First-principles data

formula; space group; system; method; remark; average lateral strain [%]
TiSi5C6; P3m1; [11-20] axis strained uniaxially by +0.5%; DFT (PBEsol); -; -0.091
ZnSiS3; R3c; [0001] axis strained uniaxially by +1%; DFT (PBE); -; -0.157
Ga3AlO6; R3; [11-20] axis strained uniaxially by +2.4%; DFT (PBEsol); -; -0.664
Mo2S2SeTe; P3m1; [11-20] axis strained uniaxially by +2%; PBE+D3(BJ); -; -0.370
ZrMoN2; P-3m1; +1% uniaxial strain along [0001]; DFT (PBEsol); -; -0.264
Pd4Se; P-421c; [001] axis strained uniaxially by +1%; r2SCAN meta-GGA; -; -0.404
NbW2Mo3C6; P3m1; [11-20] axis strained uniaxially by +4.5%; r2SCAN meta-GGA; -; -1.064
hcp Re; P63/mmc; +1.6% uniaxial strain along [1-100]; DFT (PBE); -; -0.449
PbZnSSe; P3m1; +3% uniaxial strain along [0001]; rev-vdW-DF2; -; -0.112
WMo2S4Se2; P3m1; [1-100] axis strained uniaxially by +2.25%; rev-vdW-DF2; -; -0.523
hexagonal ReB2; -; [1-100] axis strained uniaxially by -1%; DFT (PBEsol); -; 0.166
Mg2GeO4; P-3m1; [11-20] axis strained uniaxially by -1.6%; r2SCAN meta-GGA; -; 0.402
NbW3S7Se; P3m1; [11-20] axis strained uniaxially by +1.6%; r2SCAN+D3(BJ); -; -0.313
CoCO3; R-3c; +3% uniaxial strain along [0001]; DFT (PBE); -; -0.616
Ga2AlPAs2; P3m1; [0001] axis strained uniaxially by -1.2%; DFT (PBE); -; 0.225
TiNb2N3; I4/mmm; [110] axis strained uniaxially by +1%; DFT (PBE); -; -0.146
BiSi2NbO8; I-4m2; +0.75% uniaxial strain along [001]; DFT (PBE); -; -0.239
InGaScAlO6; R3; -3% uniaxial strain along [0001]; DFT (PBE); -; 0.724
Cd3Be3S5Se; P3m1; [0001] axis strained uniaxially by +2%; r2SCAN meta-GGA; -; -0.602
W2Se3Te; P3m1; [11-20] axis strained uniaxially by -1%; rev-vdW-DF2; -; 0.177
InAlO3; R32; [1-100] axis strained uniaxially by +2.25%; DFT (PBEsol); -; -0.709
39R-SiC; R3m; [0001] axis strained uniaxially by +2.25%; DFT (PBEsol); -; -0.191
hexagonal-diamond Ge; -; [11-20] axis strained uniaxially by -1%; DFT (PBEsol); -; 0.205
GaB12C2; R-3m; [0001] axis strained uniaxially by +2.4%; DFT (PBEsol); -; -0.201
CoSe; P63/mmc; [0001] axis strained uniaxially by +1.5%; DFT (PBEsol); -; -0.471
CaCd2P2; P-3m1; [11-20] axis strained uniaxially by -0.8%; DFT (PBEsol); -; 0.215
Pb2FeNbO6; P4/mmm; [001] axis strained uniaxially by +2%; DFT (PBE); not the ground state; -0.482
2H-GaSb; -; [11-20] axis strained uniaxially by -2.4%; DFT (PBEsol); -; 0.586
CuSe; P4/nmm; [110] axis strained uniaxially by +0.8%; PBE+D3(BJ); -; -0.251
Cd4SSeTe2; P3m1; [0001] axis strained uniaxially by +1%; DFT (PBEsol); -; -0.318
Ti3C2Ge; P63/mmc; [1-100] axis strained uniaxially by -1%; DFT (PBEsol); -; 0.219
PtCu4Al2; R3m; [0001] axis strained uniaxially by +0.8%; DFT (PBEsol); -; -0.218